At the B2GP-PLYP-D3(BJ)//ωB97X-D3(BJ) level, the ionizing collision of an electron with a free PtS molecule yielding Pt + S⁺ + 2e (remark: not checked against measurements; includes a large, rough spin-orbit shift; a ground state's spin is unsure) shows a thermochemical threshold E$_{th}$(0 K) of 14.38 eV.
According to HSE06 on r2SCAN geometries, C-doped SiGe (F-43m, 7.3×10²⁰ cm⁻³, 3.12% of Si sites substituted) (ordered alloy, neutral dopants in a periodic supercell, undoped r2SCAN lattice parameters, without SOC) (remark: not checked against measurements; other states lie between the host-like edges) has a calculated occupied–unoccupied gap of the doped cell on the sampled k-grid of 0.923 eV.
At the rev-vdW-DF2//r2SCAN+rVV10 level, the reaction Hf* + 4 F* + HCl(g) → Hf vacancy + HfF3Cl(g) + HF(g) at a top Hf atom (originally bonded to 6 F) on HfF$_{4}$(100) (periodic surface cell, 1.52 nm² in area) (remark: r2SCAN+rVV10 missed its lab check on which materials etch) shows an energy change of the overall reaction per etched atom of 2.90 eV.
At the r2SCAN on r2SCAN+rVV10 geometries level, a C atom (in C9H21HfO3; bonded to 3 H and C; one of 6 alike) of the adsorbed product of the step O-H* + Hf(OiPr)4 → O-Hf(OiPr)3* + iPrOH on hydroxylated m-HfO$_{2}$($\bar{1}$11) with terminal and bridging OH coverages of 2.3 and 2.3 nm⁻² (at a coverage of 0.76/nm²) (remark: the product may have lower forms) shows a net Bader charge of the carbon atom in the ground state of -0.02 e, a Bader charge on core-ionised C, counting the hole's positive charge of -1.09 e, an increase in the adsorbate's Bader electron population with the core hole (an overestimate of the charge transfer) of 0.12 and a highest minus lowest initial-state C 1s core-level shift (CLS) among like atoms of 0.26 eV.
At the r2SCAN+rVV10 level, the tetragonal polymorph (P42/nmc) of HfO$_{2}$ alloyed with silicon on 12.5% of the metal sites with the solute atoms clustered next to one another (σ = 0, Hf$_{28}$Si$_{4}$O$_{64}$ supercell) (remark: the tetragonal cell is distorted, and is tetragonal only on average) shows a ρ of 9.788 g/cm^3 and an effective polar phonon wavenumber of 264 cm-1.
At the transition-state theory on r2SCAN+rVV10 level, WCl5 adsorbed on a full inhibitor layer of aniline (bound by aniline + OH* → C6H6N* + H2O; 4.5 per nm²), less one molecule per cell, on amorphous Al2O3 with 7.2 OH per nm² (1.11 nm² cell) (remark: not checked against measurements; one patch of a glass that a learned potential made; the slab has a lower form; with estimated vibrations) shows a molecular desorption activation energy from the local Arrhenius slope at 400 °C of 0.54 eV, a base-10 logarithm of the Arrhenius A factor for non-dissociative desorption in s⁻¹ at 400 °C of 16.7, a log10 of the molecular desorption rate constant in s⁻¹ at 250 °C of 11.5 and a log10 of the molecular desorption rate constant in s⁻¹ at 400 °C of 12.6.
According to DD-PBE0 on HSE06 geometries, the point defect As$_{\mathrm{O}}$ in wurtzite ZnO (charge +1, spin 1, about C1 symmetry, nucleus: As with 4 Zn at 2.35 to 2.47 Å, part of the defect and with the most spin) (remark: the isotropic part lacks core polarization) has a ⁷⁵As isotropic hyperfine coupling constant a$_{iso}$ of -100 MHz and a b(⁷⁵As) (anisotropic hf term, A∥ = a + 2b) of -110 MHz.
At the HSE06 level, Co on In's site in bixbyite In2O3 (Ia-3) (charge 0, spin 2, on the In site with 6 O at a mean 2.18 Å, about S6 symmetry, nucleus: In with 6 O at 2.13 to 2.24 Å, 3.81 Å from the atom with the most spin, mean of 6 alike) (remark: the isotropic part lacks core polarization) shows an isotropic part of the ¹¹⁵In hyperfine interaction of -1.84 MHz and an axial component of the ¹¹⁵In hyperfine tensor, (A∥ − a$_{iso}$)/2 of 0.68 MHz.
According to detailed balance with unit sticking on r2SCAN+rVV10//rev-vdW-DF2, Ni(CH2CHCH2)Cp adsorbed on Ni/Si-terminated NiSi(010) (axes b < a < c) (remark: the same calculation in rev-vdW-DF2 missed its lab check on binding energies) has a log10 k$_{des}$(200 °C) in s⁻¹ of -8.1, a log10 k$_{des}$(300 °C) in s⁻¹ of -3.6 and a log10 k$_{des}$(400 °C) in s⁻¹ of -0.4.
According to r2SCAN-D4//ωB97X-D3(BJ), the reactant complex of the gas-phase protolysis Cu(acac)2 + HCl → Cu(acac)Cl + Hacac (doublet; Hacac: acetylacetone (enol), acac: acetylacetonate) (remark: not checked against measurements) has a 298 K enthalpy referenced to the isolated reactants of -34.6 kJ/mol.
At the r2SCAN with semicore states level, an In atom (bonded to 5 O at 2.02 to 2.44 Å) in amorphous In-Ga-Zn oxide (In:Ga:Zn = 2:2:1) (defect-free, quenched sample 8) (remark: such values missed their lab check, which had only other elements; a learned potential made the glass) shows a ¹¹⁵In quadrupole coupling C_Q (eQV_zz/h) of -372 MHz.
According to binary-encounter-Bethe (BEB) theory on Hartree-Fock orbitals with an ωB97M-V threshold, gaseous IrCl4 (name: iridium tetrachloride) (remark: not checked against measurements; Hartree-Fock's electronic state may differ from DFT's) has a rate coefficient for ionization by electron impact (Maxwell–Boltzmann distribution, k_BT_e = 2 eV) of 1.8e-16 m³/s, a rate coefficient for ionization by electron impact (Maxwell–Boltzmann distribution, k_BT_e = 3 eV) of 2e-15 m³/s, a rate coefficient for ionization by electron impact (Maxwell–Boltzmann distribution, k_BT_e = 5 eV) of 1.7e-14 m³/s and a rate coefficient for ionization by electron impact (Maxwell–Boltzmann distribution, k_BT_e = 10 eV) of 9.9e-14 m³/s.
At the HSE06-D3(BJ)//r2SCAN+rVV10 level, the reaction Br* + H* → HBr(g) (recombinative desorption) at two neighbouring rebonded atoms at a step's foot (Si-Br and Si-H) on Cl-covered Si(001)-(2×1) with rebonded SB step edges, apart from the reacting sites (slab model with a 4.73 nm² lateral cell) (remark: not checked against measurements) shows an E$_{rxn}$ to fully separated products of 3.25 eV, a ΔE(ads. products), pre-desorption reaction energy of 2.81 eV and a desorption energy of the gaseous product of 0.44 eV.
According to r2SCAN+rVV10//rev-vdW-DF2, the reaction Al(Me-amd)(CH3)2* → Al(Me-amd)(CH3)* + CH3* on Cu(111) (Me-amd: N,N'-dimethylacetamidinate) (remark: the same calculation in rev-vdW-DF2 missed its lab check) has a transition-state energy relative to the adsorbed reactant of 0.39 eV and a transition-state level on the energy profile, with the gas-phase reactant as zero of -1.00 eV.
At the LAK on r2SCAN geometries level, an O atom (bonded to 1 In, 1 Ga and 2 Zn; 3.14 Å from the defect) at an O vacancy (charge 0; the missing O was bonded to 1 Ga and 2 Zn; nearest metals Zn at 1.5 Å, Ga at 1.7 Å, Zn at 1.9 Å, Zn at 3.2 Å and Zn at 3.5 Å) in a-InGaZnO$_{4}$ model prepared by cooling at 3 K/ps (remark: such values missed their lab check; a learned potential made the glass) shows a ¹⁷O NMR quadrupolar coupling parameter C_Q of -3.07 MHz.
At the r2SCAN+rVV10//rev-vdW-DF2 level, HCl adsorbed on Si-terminated tetragonal MoSi2(112) (remark: the same calculation in rev-vdW-DF2 missed its lab check) shows an adsorption energy E$_{ads}$ (negative = bound) of -0.29 eV.
At the a collision-limit estimate on PBE0-D3(BJ) level, the gas-phase reaction TiCp(NH2)3 → TiCp(NH2)2 + NH2 (remark: not checked against measurements) shows an upper limit of log10 k∞ (k∞ in s⁻¹) at 200 °C of -13.7, an upper limit of log10 k∞ (k∞ in s⁻¹) at 300 °C of -8.0 and an upper limit of log10 k∞ (k∞ in s⁻¹) at 400 °C of -4.0.
According to scalar-relativistic r2SCAN, a pair of neutral V and Re atoms in vacuum (lowest-energy electronic state found) has a splitting between the two lowest-energy electron configurations found (R = 0.7 Å) of 0.29 eV and a splitting between the two lowest-energy electron configurations found (R = 1.3 Å) of 0.99 eV.
At the r2SCAN-D4/SMD//B3LYP-D4 level, the aqueous cleavage of the Si-N bond of SiF3-NHSiH3 (a cluster model of silicon nitride) by water (helped by acetic acid) (3 further explicit waters, etchant at 1 mol/L, associative path) (remark: this method missed its lab check; in ωB97M-V/SMD it lies below a neighboring minimum, so is no barrier from that side) shows a ΔG of TS2 vs. separated reactants (H transfer, 25 °C) of -2.0 kJ/mol.
At the CCSD(T)//ωB97X-D3(BJ) level, the gas-phase ion-pair formation e⁻ + SiHMe(OEt)2 → SiH(OEt)2⁺ + CH3⁻ + e⁻ (remark: not checked against measurements) shows a thermochemical threshold E$_{th}$(0 K) of 10.15 eV.
At the optB88-vdW//r2SCAN+rVV10 level, the reaction BuPO3H2 → O2P(OH)Bu* + H* (by O-H scission; BuPO3H2 = butylphosphonic acid) on bare W(110) (1.13 nm² cell) (remark: r2SCAN+rVV10 missed its lab check on barriers) shows a transition-state energy relative to the adsorbed state of 0.15 eV and a transition-state level, with the zero of energy at the separated reactants of -1.69 eV.
At the rev-vdW-DF2 level, the reaction NiCp(NO)* → Ni(NO)* + (Cp)* on Ni-terminated δ-Ni2Si(100) (axes b < a < c) (remark: this method puts whole depositions too far uphill) shows a reaction energy E$_{rxn}$, non-interacting separate adsorbates of 0.25 eV.
According to r2SCAN with HSE06 band edges, the point defect Gd$_{\mathrm{Si}}$ in 3C-SiC (under the most favourable growth conditions for the dopant, Δμ_Gd = -1.19 eV and Δμ_Si = -0.59 eV relative to the elemental phases) (remark: not converged with the cell's size; the guest's 4f shell is frozen; not checked against measurements) has a formation energy in the 0 charge state with the Fermi level at the valence band maximum of 5.40 eV, a formation energy in the -1 charge state with the Fermi level at the valence band maximum of 6.61 eV and a defect formation energy with E$_{F}$ halfway between the VBM and CBM of 5.40 eV.
At the r2SCAN level, the point defect H$_{\mathrm{i}}$ in B3 AlAs (charge -1, C2v symmetry, atom: the defect's H, with 2 Al as neighbours) (remark: the cell may be too small) shows a largest eigenvalue of the on-site force-constant matrix (all other atoms held fixed) of 4.70 eV/Å², a self-force constant along the middle principal axis with the rest of the lattice frozen of 3.85 eV/Å², an on-site IFC (softest axis, other atoms fixed) of 2.34 eV/Å² and a harmonic ZPE(H) − ZPE(D) of 53 meV.
At the LAK on r2SCAN geometries level, an O atom (bonded to 2 Ga and 1 Zn; 2.55 Å from the defect) at an O vacancy holding one H (charge +1; as H on metal; the missing O was bonded to 2 In and 1 Ga; nearest metals Ga at 1.7 Å, In at 2.2 Å, In at 2.3 Å, Zn at 2.7 Å and Zn at 3.5 Å) in amorphous multicomponent oxide with In, Ga and Zn cations in a mole ratio of 4:2:3 (remark: such values missed their lab check; a learned potential made the glass) shows a ¹⁷O NMR quadrupolar coupling parameter C_Q of 3.34 MHz.
At the RPBE//rev-vdW-DF2 level, Al(C$_{2}$H$_{5}$)$_{3}$* → Al(C$_{2}$H$_{5}$)$_{2}$* + C$_{2}$H$_{5}$* on O-precovered, Al-terminated RuAl(100) (15.8 O/nm²) (slab area 1.07 × 10⁻¹⁴ cm² per cell) (remark: the surface itself rearranges; an adsorbed state may be short-lived; it may split as it lands; may include a further rebuilding of the surface) shows a transition-state energy relative to the adsorbed reactant of 0.06 eV.
According to DD-RSH-CAM, the point defect Mn$_{\mathrm{i}}$ in 2H-WSe$_{2}$ has a closest manganese–selenium distance, charge state +2 of 2.59 Å and a closest manganese–selenium distance, charge state +1 of 2.60 Å.
At the transition-state theory with Eckart tunneling on PW6B95-D3(BJ)//ωB97X-D3(BJ) level, the protonolysis reaction InCl$_{3}$(g) + HCOOH(g) → In(HCOO)Cl$_{2}$(g) + HCl(g) (remark: the same calculation in ωB97M-V missed its lab check on rates; overstated, as the saddle lies below the reactants) shows a log10(k$_{∞}$/cm³ molecule⁻¹ s⁻¹) at 100 °C of -14.3, a log10(k$_{∞}$/cm³ molecule⁻¹ s⁻¹) at 200 °C of -14.2, a log10(k$_{∞}$/cm³ molecule⁻¹ s⁻¹) at 300 °C of -14.2 and a log10(k$_{∞}$/cm³ molecule⁻¹ s⁻¹) at 400 °C of -14.1.
According to ωB97M-V//ωB97X-D3(BJ), the gas-phase dissociative ionization e⁻ + Pt(CO)2(SMe2) → Pt(CO)2⁺ + Me2S + 2 e⁻ (remark: not checked against measurements; far from the other functionals) has a thermochemical threshold E$_{th}$(0 K) of 9.44 eV.
According to ωB97M-V//ωB97X-D3(BJ), gaseous Mo(CF3)F5 (name: pentafluoro(trifluoromethyl)molybdenum) (remark: not checked against measurements) has a vertical ionization energy of 12.12 eV, an adiabatic ionization potential with rearrangement of the cation of 8.15 eV, a vertical EA of 3.60 eV, an adiabatic electron affinity of 4.43 eV and an E(neutral) − E(anion) at the anion's equilibrium geometry of 5.23 eV.
According to HSE06 on r2SCAN geometries, an O atom (bonded to 2 In and 2 Ga; 3.39 Å from the defect) at an O vacancy holding one H (charge +1; as H on metal; the missing O was bonded to 1 In, 1 Ga and 1 Zn; nearest metals Zn at 1.7 Å, In at 2.1 Å, Ga at 2.5 Å, Ga at 3.0 Å and Zn at 3.6 Å) in amorphous multicomponent oxide with In, Ga and Zn cations in a mole ratio of 2:1:1 (remark: such values missed their lab check; a learned potential made the glass; includes a lasting rearrangement of the glass) has a ¹⁷O NMR quadrupolar coupling parameter C_Q of -3.13 MHz.
At the vdW-DF2 level, H$_{2}$O adsorbed on Mo(110)-(2×1)-O with 0.5 ML O in threefold hollows (adsorbed without dissociation, 0.89/nm²) shows a length of the shortest adsorbate-to-surface O-Mo bond of 2.44 Å.